Formula	Space group	System	Method	Remark	Total magnetic moment per cell [Bohr magnetons]	Maximum spin magnetic moment on a single atom [Bohr magnetons]
ReOCl₄	#79	P_O, 1 in 5	TASK	-	4.002	0.894
Sr₃CuPtO₆	#15	Nb_Pt, 1 in 4	PBEsol	not the ground state	3	0.502